Calculated properties

| Compound | Space group | System | Functional | Cleavage energy [J m⁻²] |
|---|---|---|---|---|
| rhombohedral CrS<sub>2</sub> | R3m | two-dimensional crystal, number of layers: 2 | PET-MAD-S 1.6+D3(BJ) (machine-learned potential) | 0.4 |
| triclinic As<sub>2</sub>OS<sub>2</sub> | P1 | two-dimensional crystal, number of layers: 2 | r2SCAN+rVV10 | 0.3 |
| monoclinic NbMoSe<sub>4</sub> | C2/m | two-dimensional crystal, 1-layer-thick film | r2SCAN+D3(BJ) | 0.5 |
| monoclinic ScTaS<sub>4</sub> | P2/m | two-dimensional crystal, number of layers: 2 | vdW-DF | 0.3 |
| orthorhombic SnO | Pca2<sub>1</sub> | two-dimensional crystal, 1-layer-thick film | vdW-DF | 0.2 |
| Hf4ZrS5Se5 | Cm | sheet, 2 layers | HSE06+D3 | 0.3 |
| Sn3GeS4Se4 | Pm | sheet, 1 layer | r2SCAN+D3(BJ) | 0.3 |
| GeSSe | Pmm2 | sheet, 1 layer | DFT-LDA | 0.2 |
| tetragonal BiOBr | P4/nmm | sheet, 1 layer | PET-MAD-S 1.6+D3(BJ) (machine-learned potential) | 0.3 |
| Y2GeCl2 | R-3m | sheet, 3 layers | vdW-DF2 | 0.2 |
| trigonal Ag<sub>2</sub>HfCl<sub>6</sub> | P-31m | two-dimensional crystal, number of layers: 4 | rVV10 | 0.2 |
| rhombohedral Li<sub>2</sub>HfCl<sub>6</sub> | R-3 | two-dimensional crystal, 1-layer-thick film | r2SCAN+D3(BJ)-ATM | 0.2 |